Computed values

formula; case; method; remark; ¹⁷O quadrupolar coupling constant C_Q [MHz]
amorphous In-Ga oxide (In:Ga = 1:5); O atom (bonded to 1 In and 2 Ga at 1.87 to 2.12 Å), defect-free, quenched sample 6; LAK on r²SCAN geometries; "such values missed their lab check; a learned potential made the glass"; 5.19